DFT results

| formula | space group | case | experimental value | theory | result |
|---|---|---|---|---|---|
| In7GaAs6Sb2 | Pm | Sn substituting for In (site 6 of 7), 1 in 14 | - | r²SCAN | lattice parameter along the a axis 10.66 Å; lattice constant b 4.408 Å; cell length c 10.67 Å; average distance from the dopant site to its 4 nearest neighbors 2.692 Å; relative change in volume per atom 0.767 % |
| Mn6IrCo | P-6m2, No. 187 | zinc incorporated on the cobalt sublattice, 1 of 6 replaced | - | r²SCAN | lattice parameter along the a axis 5.049 Å; cell length c 3.966 Å; average distance from the dopant site to its 12 nearest neighbors 2.556 Å; relative change in volume per atom 0.604 % |
| MgRu6As4 | P-6m2, No. 187 | - | - | r²SCAN | lattice parameter along the a axis 7.215 Å; cell length c 3.661 Å |
| BaAg3Sn | I4mm | Cu substituting for Ag (5-fold site), 1 in 15 | - | r²SCAN | lattice parameter along the a axis 4.988 Å; cell length c 10.35 Å; average distance from the dopant site to its 5 nearest neighbors 2.598 Å; relative change in volume per atom -1.378 % |
| ZrTaNb2 | P4/mmm, No. 123 | tungsten incorporated on the niobium sublattice, 25% W doping | - | r²SCAN | lattice parameter along the a axis 3.314 Å; cell length c 6.859 Å; average distance from the dopant site to its 14 nearest neighbors 3.083 Å; relative change in volume per atom -2.113 % |
| BaMg2S3 | Immm, No. 71 | selenium incorporated on the sulfur sublattice (6-fold site), 1 of 27 replaced | - | HSE | lattice parameter along the a axis 4.096 Å; lattice constant b 5.210 Å; cell length c 13.01 Å; average distance from the dopant site to its 2 nearest neighbors 2.563 Å; relative change in volume per atom 0.498 % |
| ZrAu2Al2 | - | slab model of the (100) surface, around 8 Å in thickness | - | GGA-PBEsol | lattice parameter along the a axis 4.065 Å; lattice constant b 10.82 Å; nearest-neighbor distance averaged over all atoms 2.598 Å; height difference Δz between the highest and lowest atoms 6.685 Å |
| AgMnSnSe4 | Imma | Cu substituting for Ag, 1 in 4 | - | GGA-PBEsol | lattice parameter along the a axis 7.495 Å; lattice constant b 7.750 Å; cell length c 10.85 Å; average distance from the dopant site to its 4 nearest neighbors 2.421 Å; relative change in volume per atom -1.663 % |
| chalcopyrite silver aluminum disulfide | - | - | a = 5.707, c = 10.28 Å (chalcopyrite, 298 K), density 3.94 g/cm³ (chalcopyrite) | HSE | lattice parameter along the a axis 5.734 Å; cell length c 10.38 Å; ρ_calc 3.873 g/cm^3; nearest-neighbor distance averaged over all atoms 2.337 Å; average distance d_avg from S to the 4 nearest atoms 2.416 Å |
| orthorhombic MnAl6 | - | silicon incorporated on the aluminum sublattice (site 1 of 3), 1 of 36 replaced | - | r²SCAN | lattice parameter along the a axis 7.449 Å; lattice constant b 6.423 Å; cell length c 8.687 Å; average distance from the dopant site to its 11 nearest neighbors 2.692 Å; relative change in volume per atom -0.671 % |
| ZrInTe | P4/nmm, No. 129 | selenium incorporated on the tellurium sublattice, 1 of 8 replaced | - | r²SCAN | lattice parameter along the a axis 4.016 Å; cell length c 8.946 Å; average distance from the dopant site to its 5 nearest neighbors 2.949 Å; relative change in volume per atom -1.214 % |
| Pb5Cd2Se2Te5 | Cm, No. 8 | bromine incorporated on the tellurium sublattice (site 2 of 5), 1 of 15 replaced | - | GGA-PBEsol | lattice parameter along the a axis 7.640 Å; lattice constant b 4.383 Å; cell length c 25.28 Å; average distance from the dopant site to its 6 nearest neighbors 3.214 Å; relative change in volume per atom 0.192 % |
| gallium monoselenide (GaSe) | Amm2, No. 38 | - | GaSe (hexagonal, P63/mmc): density 5.03 g/cm³ | r2SCAN+D3(BJ) | lattice parameter along the a axis 16.05 Å; lattice constant b 3.754 Å; cell length c 6.500 Å; ρ_calc 5.042 g/cm^3; nearest-neighbor distance averaged over all atoms 2.442 Å; average distance d_avg from Se to the 3 nearest atoms 2.457 Å |
| InAlS2 | C2/m, No. 12 | iodine incorporated on the sulfur sublattice (2-fold site), 1 of 16 replaced | - | r²SCAN | lattice parameter along the a axis 10.70 Å; lattice constant b 5.914 Å; cell length c 6.715 Å; average distance from the dopant site to its 2 nearest neighbors 2.652 Å; relative change in volume per atom 3.918 % |
| MgZnSe2 | Pmn2_1, No. 31 | aluminum incorporated on the zinc sublattice, 12.5% Al doping | - | r²SCAN | lattice parameter along the a axis 4.136 Å; lattice constant b 8.264 Å; cell length c 5.825 Å; average distance from the dopant site to its 4 nearest neighbors 2.441 Å; relative change in volume per atom 1.698 % |
| YScCSe | P-3m1, No. 164 | silicon incorporated on the carbon sublattice (next to 6 Sc), 1 of 8 replaced | - | r²SCAN | lattice parameter along the a axis 3.695 Å; cell length c 12.84 Å; average distance from the dopant site to its 6 nearest neighbors 2.604 Å; relative change in volume per atom 3.233 % |